Simulation summary

Calculations on sulfur trioxide (No. 114) with HSE06+D3(BJ) yield an onset of strong absorption (10 per μm) of 8.609 eV, a reflectance at 589 nm of 5.409 %, a refractive index at 589 nm of 1.606, an extinction coefficient at 589 nm of 0.000, a refractive index at 193 nm of 1.766 and an extinction coefficient at 193 nm of 0.000.
Calculations on HfPt2Se6 (No. 12) with r2SCAN+D3(BJ) yield an onset of strong absorption (10 per μm) of 1.356 eV, a reflectance at 589 nm of 42.41 %, a refractive index at 589 nm of 4.026, a refractive index at 193 nm of 2.124 and an extinction coefficient at 193 nm of 1.662.
Calculations on As4GeS8 (No. 216) (under an applied pressure of 3 GPa) with PBE0 yield an onset of strong absorption (10 per μm) of 2.971 eV, a reflectance at 589 nm of 30.49 %, a refractive index at 589 nm of 3.466, an extinction coefficient at 589 nm of 0.000, a refractive index at 193 nm of 1.897 and an extinction coefficient at 193 nm of 2.347.
Calculations on KOsF6 (R-3) with r2SCAN yield an onset of strong absorption (10 per μm) of 4.499 eV, a reflectance at 589 nm of 6.965 %, a refractive index at 589 nm of 1.717, an extinction coefficient at 589 nm of 0.000, a refractive index at 193 nm of 1.430 and an extinction coefficient at 193 nm of 0.171.
With r2SCAN, we obtain for Ti2PtNiSi2 (No. 160) (+2.4% axial strain along [11-20] at fixed cross-section) an onset of strong absorption (10 per μm) of 1.565 eV, a reflectance at 589 nm of 55.42 %, a refractive index at 589 nm of 5.740, an extinction coefficient at 589 nm of 2.464, a refractive index at 193 nm of 1.909 and an extinction coefficient at 193 nm of 2.492.
Calculations on SeO2 (P42/mbc) with GAM yield an onset of strong absorption (10 per μm) of 4.075 eV, a reflectance at 589 nm of 14.53 %, a refractive index at 589 nm of 2.232, an extinction coefficient at 589 nm of 0.000, a refractive index at 193 nm of 1.851 and an extinction coefficient at 193 nm of 1.516. In experiments on it, the refractive index is 1.76 (at 589 nm).
Calculations on Ba2BiSbO6 (R-3) (+1% biaxial strain in the (0001) plane) with r2SCAN yield an onset of strong absorption (10 per μm) of 3.251 eV, a reflectance at 589 nm of 16.20 %, a refractive index at 589 nm of 2.347, an extinction coefficient at 589 nm of 0.000, a refractive index at 193 nm of 2.141 and an extinction coefficient at 193 nm of 0.878.
Calculations on K2NiF4-type calcium orthogermanate (No. 139) with PBEsol yield an onset of strong absorption (10 per μm) of 4.716 eV, a reflectance at 589 nm of 12.27 %, a refractive index at 589 nm of 2.078, an extinction coefficient at 589 nm of 0.000, a refractive index at 193 nm of 2.466 and an extinction coefficient at 193 nm of 0.982.
With LAK, we obtain for CsRbLa2O4 (No. 187) (under uniaxial strain of -3% in the [1-100] direction) an onset of strong absorption (10 per μm) of 4.625 eV, a reflectance at 589 nm of 10.81 %, a refractive index at 589 nm of 1.980, an extinction coefficient at 589 nm of 0.000, a refractive index at 193 nm of 2.308 and an extinction coefficient at 193 nm of 0.827.
With PBEsol, we obtain for CuNbO3 (No. 14) (+1% (001) biaxial strain) an onset of strong absorption (10 per μm) of 1.500 eV, a reflectance at 589 nm of 36.99 %, a refractive index at 589 nm of 3.316, an extinction coefficient at 589 nm of 1.556, a refractive index at 193 nm of 1.851 and an extinction coefficient at 193 nm of 1.451.
With HSE06, we obtain for K2CaPbBr6 (Fm-3m) an onset of strong absorption (10 per μm) of 4.877 eV, a reflectance at 589 nm of 8.061 %, a refractive index at 589 nm of 1.793, an extinction coefficient at 589 nm of 0.000, a refractive index at 193 nm of 1.980 and an extinction coefficient at 193 nm of 0.562.
Calculations on La6IrO12 (No. 148) (+1% (0001) biaxial strain) with HSE06 (remark: doubtful: the run may have ended in a false, metastable or unconverged electronic or spin state) yield an onset of strong absorption (10 per μm) of 1.599 eV, a reflectance at 589 nm of 20.03 %, a refractive index at 589 nm of 1.989, an extinction coefficient at 589 nm of 1.007, a refractive index at 193 nm of 2.465 and an extinction coefficient at 193 nm of 0.923.
Calculations on LuScC3N6 (No. 8) with PBEsol yield an onset of strong absorption (10 per μm) of 3.173 eV, a reflectance at 589 nm of 21.51 %, a refractive index at 589 nm of 2.730, an extinction coefficient at 589 nm of 0.009, a refractive index at 193 nm of 2.164 and an extinction coefficient at 193 nm of 1.385.
With r2SCAN, we obtain for chalcopyrite cadmium silicon arsenide an onset of strong absorption (10 per μm) of 2.120 eV, a reflectance at 589 nm of 40.57 %, a refractive index at 589 nm of 4.467, an extinction coefficient at 589 nm of 0.424, a refractive index at 193 nm of 1.429 and an extinction coefficient at 193 nm of 2.413.
With r2SCAN, we obtain for CaSiF6 (R-3) (-2% uniaxial strain along [0001]) an onset of strong absorption (10 per μm) of 9.927 eV, a reflectance at 589 nm of 2.424 %, a refractive index at 589 nm of 1.369, an extinction coefficient at 589 nm of 0.000, a refractive index at 193 nm of 1.428 and an extinction coefficient at 193 nm of 0.000.
Calculations on wurtzite-derived β-copper gallium oxide with mBEEF yield an onset of strong absorption (10 per μm) of 2.286 eV, a reflectance at 589 nm of 15.83 %, a refractive index at 589 nm of 2.223, an extinction coefficient at 589 nm of 0.420, a refractive index at 193 nm of 1.855 and an extinction coefficient at 193 nm of 0.697.